amorphous InGaZnO4 (cooled at 3 K/ps), In atom (bonded to 5 O at 2.11 to 2.35 Å), defect-free, quenched sample 1 by LAK on r2SCAN geometries (remark: such values missed their lab check, which had only other elements; a learned potential made the glass) => ¹¹⁵In nuclear quadrupole coupling constant (C_Q) -198 MHz
amorphous multicomponent oxide with In, Ga and Zn cations in a mole ratio of 5:1:6, In atom (bonded to 5 O at 2.10 to 2.25 Å), no defects, quench #2 by r2SCAN (remark: such values missed their lab check, which had only other elements; a learned potential made the glass; the sign means little, as η is near 1) => ¹¹⁵In nuclear quadrupole coupling constant (C_Q) -217 MHz, quadrupolar asymmetry parameter ηQ 0.96
indium zinc oxide (amorphous, 5 In per 1 Zn), In atom (bonded to 6 O at 2.13 to 2.32 Å) (the lower in coupling of 2 such), no defects, quench #1 by r2SCAN with semicore states (remark: such values missed their lab check, which had only other elements; a learned potential made the glass) => ¹¹⁵In nuclear quadrupole coupling constant (C_Q) -178 MHz
amorphous multicomponent oxide with In, Ga and Zn cations in a mole ratio of 2:2:1, In atom (bonded to 5 O at 2.08 to 2.33 Å), no defects, quench #4 by r2SCAN (remark: such values missed their lab check, which had only other elements; a learned potential made the glass; the sign means little, as η is near 1) => ¹¹⁵In nuclear quadrupole coupling constant (C_Q) -195 MHz, quadrupolar asymmetry parameter ηQ 0.90
indium zinc oxide (amorphous, 1 In per 5 Zn), In atom (neighbours O at 2.12, 2.16, 2.19 and 2.32 Å; H at 1.82 Å; nearest metal Zn at 3.06 Å; 1.82 Å from the defect) at an O vacancy holding one H (charge +1; as H on metal; the missing O was bonded to 3 In; nearest metals In at 2.1 Å, In at 2.2 Å, In at 2.9 Å, In at 3.5 Å and Zn at 3.6 Å) by LAK on r2SCAN geometries (remark: such values missed their lab check, which had only other elements; a learned potential made the glass) => ¹¹⁵In nuclear quadrupole coupling constant (C_Q) 284 MHz, quadrupolar asymmetry parameter ηQ 0.68
indium gallium oxide (amorphous, 2 In per 1 Ga), In atom (bonded to 6 O; to 5 O without the defect; 2.70 Å from the defect) at interstitial H (charge -1; as a hydroxyl; nearest metals Ga at 2.4 Å, In at 2.5 Å, Ga at 2.6 Å, In at 2.6 Å and In at 2.7 Å) by LAK on r2SCAN geometries (remark: such values missed their lab check, which had only other elements; a learned potential made the glass; metals trap two of the electrons, and in HSE06 such forms are almost never as stable as charge +1) => ¹¹⁵In nuclear quadrupole coupling constant (C_Q) 203 MHz
amorphous multicomponent oxide with In, Ga and Zn cations in a mole ratio of 1:1:4, In atom (bonded to 5 O; 3.19 Å from the defect) at an O vacancy holding two H (charge +2; as one H on metal and a hydroxyl; the missing O was bonded to 1 Ga and 2 Zn; nearest metals Ga at 1.8 Å, Zn at 1.9 Å, Zn at 2.9 Å, Ga at 3.3 Å and Zn at 3.4 Å) by r2SCAN (remark: such values missed their lab check, which had only other elements; a learned potential made the glass) => ¹¹⁵In nuclear quadrupole coupling constant (C_Q) -243 MHz, quadrupolar asymmetry parameter ηQ 0.83
indium gallium oxide (amorphous, 3 In per 1 Ga), In atom (bonded to 5 O; to 6 O without the defect; 2.97 Å from the defect) at an O vacancy (charge +2; the missing O was bonded to 4 In; nearest metals In at 2.0 Å, In at 2.2 Å, In at 2.3 Å, In at 3.0 Å and Ga at 3.2 Å) by HSE06 on r2SCAN geometries (remark: such values missed their lab check, which had only other elements; a learned potential made the glass) => ¹¹⁵In nuclear quadrupole coupling constant (C_Q) 342 MHz
amorphous In-Ga-Zn oxide (In:Ga:Zn = 3:1:2), In atom (bonded to 6 O; to 5 O without the defect; 2.82 Å from the defect) at interstitial H (charge -1; as a hydroxyl; nearest metals Zn at 2.4 Å, Zn at 2.4 Å, Zn at 2.5 Å, In at 2.8 Å and In at 2.9 Å) by HSE06 on r2SCAN geometries (remark: such values missed their lab check, which had only other elements; a learned potential made the glass; metals trap two of the electrons, and in HSE06 such forms are almost never as stable as charge +1) => ¹¹⁵In nuclear quadrupole coupling constant (C_Q) 227 MHz
amorphous In-Ga-Zn oxide (In:Ga:Zn = 4:2:3), In atom (bonded to 6 O; 3.71 Å from the defect) at an O vacancy holding two H (charge +2; as one H on metal and a hydroxyl; the missing O was bonded to 4 In; nearest metals In at 2.1 Å, In at 2.3 Å, In at 2.6 Å, In at 2.6 Å and In at 3.3 Å) by r2SCAN (remark: such values missed their lab check, which had only other elements; a learned potential made the glass) => ¹¹⁵In nuclear quadrupole coupling constant (C_Q) -260 MHz, quadrupolar asymmetry parameter ηQ 0.81
indium gallium oxide (amorphous, 1 In per 1 Ga), In atom (bonded to 6 O; 4.00 Å from the defect) at interstitial H (charge -1; as H on metal; nearest metals Ga at 1.7 Å, In at 2.0 Å, Ga at 3.3 Å, In at 3.3 Å and In at 3.4 Å) by r2SCAN (remark: such values missed their lab check, which had only other elements; a learned potential made the glass; usually not the lowest form at this charge) => ¹¹⁵In nuclear quadrupole coupling constant (C_Q) -85 MHz, quadrupolar asymmetry parameter ηQ 0.79
In2O3 (amorphous), In atom (bonded to 6 O at 2.09 to 2.54 Å), no defects, quench #2 by r2SCAN with semicore states (remark: such values missed their lab check, which had only other elements; a learned potential made the glass) => ¹¹⁵In nuclear quadrupole coupling constant (C_Q) 212 MHz
amorphous In-Ga-Zn oxide (In:Ga:Zn = 2:1:1), In atom (bonded to 6 O at 2.08 to 2.26 Å), defect-free, quenched sample 2 by r2SCAN (remark: such values missed their lab check, which had only other elements; a learned potential made the glass) => ¹¹⁵In nuclear quadrupole coupling constant (C_Q) 187 MHz, quadrupolar asymmetry parameter ηQ 0.31
amorphous In-Ga-Zn oxide (In:Ga:Zn = 3:1:1), In atom (bonded to 6 O; 3.46 Å from the defect) at an O vacancy holding one H (charge -1; as H on metal; the missing O was bonded to 2 In and 2 Zn; nearest metals Ga at 1.6 Å, In at 1.6 Å, Zn at 2.1 Å, Ga at 3.2 Å and Zn at 3.4 Å) by HSE06 on r2SCAN geometries (remark: such values missed their lab check, which had only other elements; a learned potential made the glass; it may ionize in a larger cell; metals trap two of the electrons, and in HSE06 such forms are almost never as stable as charge +1) => ¹¹⁵In nuclear quadrupole coupling constant (C_Q) -251 MHz
indium zinc oxide (amorphous, 1 In per 1 Zn), In atom (bonded to 5 O; 3.25 Å from the defect) at interstitial H (charge -1; as a hydroxyl; nearest metals Zn at 2.4 Å, Zn at 2.6 Å, Zn at 2.7 Å, Zn at 2.7 Å and Zn at 2.9 Å) by LAK on r2SCAN geometries (remark: such values missed their lab check, which had only other elements; a learned potential made the glass; it may ionize in a larger cell; metals trap two of the electrons, and in HSE06 such forms are almost never as stable as charge +1; includes a lasting rearrangement of the glass) => ¹¹⁵In nuclear quadrupole coupling constant (C_Q) -195 MHz
indium zinc oxide (amorphous, 1 In per 2 Zn), In atom (with a share of the trapped electrons; neighbours O at 2.20, 2.21 and 2.23 Å; H at 2.44 Å; nearest metal In at 2.96 Å; 1.91 Å from the defect) at an O vacancy holding one H (charge -1; as H on metal; the missing O was bonded to 4 In; nearest metals In at 1.9 Å, In at 2.2 Å, In at 2.3 Å, In at 2.7 Å and Zn at 2.9 Å) by HSE06 on r2SCAN geometries (remark: such values missed their lab check, which had only other elements; a learned potential made the glass; it may ionize in a larger cell; metals trap two of the electrons, and in HSE06 such forms are almost never as stable as charge +1) => ¹¹⁵In nuclear quadrupole coupling constant (C_Q) 295 MHz, quadrupolar asymmetry parameter ηQ 0.86
amorphous multicomponent oxide with In, Ga and Zn cations in a mole ratio of 4:1:1, In atom (bonded to 5 O; 3.82 Å from the defect) at an O vacancy (charge 0; the missing O was bonded to 4 In; nearest metals In at 1.7 Å, In at 1.9 Å, In at 2.4 Å, In at 2.7 Å and In at 3.5 Å) by HSE06 on r2SCAN geometries (remark: such values missed their lab check, which had only other elements; a learned potential made the glass) => ¹¹⁵In nuclear quadrupole coupling constant (C_Q) -126 MHz
amorphous In-Ga-Zn oxide (In:Ga:Zn = 5:1:3), In atom (bonded to 6 O; 3.40 Å from the defect) at interstitial H (charge -1; as H on metal; nearest metals In at 1.8 Å, In at 2.3 Å, In at 2.4 Å, Zn at 2.7 Å and In at 3.4 Å) by r2SCAN (remark: such values missed their lab check, which had only other elements; a learned potential made the glass; usually not the lowest form at this charge; includes a lasting rearrangement of the glass) => ¹¹⁵In nuclear quadrupole coupling constant (C_Q) -147 MHz, quadrupolar asymmetry parameter ηQ 0.82